Calculated properties

| compound | space group | case | functional | remark | lowest ω_opt(Γ) (< 0 if imaginary) [cm^-1] |
|---|---|---|---|---|---|
| ordered Ge0.25Sn0.625Si0.125 | Cmm2, orthorhombic | -3% equibiaxial strain in (001) | r2SCAN | - | 41.28 |
| AgSn2Te3 | Immm, orthorhombic | under uniaxial strain of +3% in the [010] direction | HSE06 | - | -44.75 |
| wolframite-type nickel(II) molybdate | P2/c, monoclinic | under uniaxial strain of +2.4% in the [100] direction | PET-OMat-S (machine-learned potential) | not the ground state | 108.2 |
| Mo2Cr3Fe | R-3m, rhombohedral | at a pressure of 8 GPa | PET-OMat-S (machine-learned potential) | - | 140.8 |